amorphous In-Zn oxide (In:Zn = 1:2), Zn atom (bonded to 4 O at 1.95 to 2.03 Å) (the higher in coupling of 2 such), defect-free, quenched sample 3 by HSE06 on r²SCAN geometries (remark: such values missed their lab check; a learned potential made the glass) → zinc-67 quadrupolar coupling C_Q 17.4 MHz
amorphous phase of In-Ga-Zn-O with 3:1:2 cation stoichiometry, Zn atom (bonded to 4 O; 3.84 Å from the defect) at an O vacancy holding two H (charge 0; as two H on metals; the missing O was bonded to 2 In, 1 Ga and 1 Zn; nearest metals In at 2.0 Å, In at 2.2 Å, Ga at 2.3 Å, Zn at 2.8 Å and Ga at 3.3 Å) by HSE06 on r²SCAN geometries (remark: such values missed their lab check; a learned potential made the glass; includes a lasting rearrangement of the glass) → zinc-67 quadrupolar coupling C_Q 38.3 MHz
amorphous indium zinc oxide with an atomic In:Zn ratio of 1:5, Zn atom (bonded to 4 O; 3.29 Å from the defect) at an O vacancy with one H 4.0 Å away (charge -1; as H on metal; the missing O was bonded to 4 Zn; the metals nearest to the vacant site are In at 1.9 Å, Zn at 2.0 Å, Zn at 2.0 Å, Zn at 2.0 Å and In at 3.2 Å) by LAK on r²SCAN geometries (remark: such values missed their lab check; a learned potential made the glass; it may ionize in a larger cell; metals trap two of the electrons, and in HSE06 such forms are almost never as stable as charge +1; the sign means little, as η is near 1) → zinc-67 quadrupolar coupling C_Q 16.0 MHz
amorphous gallium zinc oxide with an atomic Ga:Zn ratio of 5:1, Zn atom (bonded to 5 O; to 4 O without the defect; 3.85 Å from the defect) at interstitial H (charge -1; as H on metal; nearest metals Ga at 1.6 Å, Zn at 2.2 Å, Zn at 2.8 Å, Ga at 2.9 Å and Ga at 3.0 Å) by HSE06 on r²SCAN geometries (remark: such values missed their lab check; a learned potential made the glass; usually not the lowest form at this charge) → zinc-67 quadrupolar coupling C_Q -11.6 MHz